crystal & space group & system & method & electron work function [eV] \\
\hline
YScSb & No. 129 & (100) slab, outermost layer half a plane of YScSb, subsurface YScSb & DFT-r2SCAN & 3.6 \\
YCrB4 & Pbam & (010) surface, ending in 2 B over Y & DFT-r2SCAN & 4.2 \\
Nb$_3$S$_4$ & No. 176 & (10-10) slab, outermost layer S, subsurface S and S & DFT-r2SCAN & 5.0 \\
LaPd$_2$As$_2$ & No. 139 & (101) slab, outermost layer La, subsurface Pd & DFT-r2SCAN & 3.0 \\
Fe$_3$CoB$_4$ & No. 6 & (012) slab, outermost layer 2 B, subsurface FeCo & DFT-r2SCAN & 5.1 \\
La6Mg23Sb & Fm-3m & (100) surface, ending in La4Mg3Sb over 4 Mg & DFT-r2SCAN & 3.2 \\
Sc$_3$MgIn$_2$ & No. 12 & (11-4) slab, outermost layer Sc$_3$MgIn$_2$, subsurface Sc$_3$MgIn$_2$ & DFT-r2SCAN & 3.9 \\
NiAuIn$_2$ & No. 164 & (10-11) slab, outermost layer Ni, subsurface In & DFT-r2SCAN & 4.1 \\
TiIrGe & No. 62 & (001) slab, outermost layer Ti, subsurface Ge & DFT-r2SCAN & 4.2 \\
Ca$_2$Pd$_3$In & No. 166 & (01-12) slab, outermost layer PdIn, subsurface Ca & DFT-r2SCAN & 3.8 \\
Y3AlC3 & Pmma & (001) surface, ending in 2 Y over C & r2SCAN+rVV10 & 3.2 \\
C15 ZrMo$_2$ & No. 227 & (100) slab, outermost layer 2 Mo, subsurface Zr & DFT-r2SCAN & 3.7 \\
SmPt4In & F-43m & (111) surface, ending in half a plane of In over Pt & DFT-r2SCAN & 4.1 \\
Mg$_2$Pd$_3$Sn & No. 164 & (10-10) slab, outermost layer half a plane of PdSn, subsurface MgPd & DFT-r2SCAN & 4.5 \\
C1b MnPtSn & - & (111) slab, outermost layer Mn, subsurface Pt & DFT-r2SCAN & 3.7 \\
Nb7B4C4 & Immm & (001) surface, ending in NbC over NbC and Nb & DFT-r2SCAN & 3.1 \\